Within PBEsol, MnLi3Zn4 [P4/mmm] (on the lattice of MnAg3Zn4) is found to have a net magnetization of 0.33 Bohr magnetons per atom.
Within HSE06, FeBiO₃ [Pm3̄m] (remark: not the ground state) is found to have a net magnetization of 0.00 Bohr magnetons per atom. In the lab, FeBiO3 (perovskite) shows a saturation moment per atom of 0.01 μB (in a saturating field, 5 K, weak ferromagnetism of canted antiferromagnet, epitaxial film, SQUID magnetometry).
CoRh₂Se₄ [C2/m] (shear strain of +3.6% between the [001] and [010] directions) was studied in BEEF-vdW, where its net magnetization equals 0.12 Bohr magnetons per atom.
Within r²SCAN+rVV10, V4ZrS10 [P-3m1] (-2% biaxial strain in the (0001) plane) is found to have a net magnetization of 0.26 Bohr magnetons per atom.
HfMnCoSn [F4̄3m] (fixed TiMnCoSn cell) was studied in WC, where its net magnetization equals 0.00 Bohr magnetons per atom.
Within HSE06, Cr3AlN2 [P63/mmc] (on the lattice of Ti3AlN2) is found to have a net magnetization of 1.43 Bohr magnetons per atom.
Within PBEsol+SOC, Hf₂FeIr₃ [Cmmm] is found to have a net magnetization of 0.43 Bohr magnetons per atom.
Within PBEsol, ErRhIn₅ [P4/mmm] is found to have a net magnetization of 0.34 Bohr magnetons per atom.
Ba3SrTi4O10 [I4/mmm] was studied in rMS-RPBEl, where its net magnetization equals 0.06 Bohr magnetons per atom.
Within PBEsol, ScNi5 [P6/mmm] is found to have a net magnetization of 0.22 Bohr magnetons per atom.
Within MGGAC, Na₂AlNiO₄ [P2/m] (under 6 GPa pressure) (remark: not the ground state) is found to have a net magnetization of 0.00 Bohr magnetons per atom.
Within PBEsol, K2NiF4-type Rb₂NiF₄ (120° spin spiral) is found to have a net magnetization of 0.00 Bohr magnetons per atom.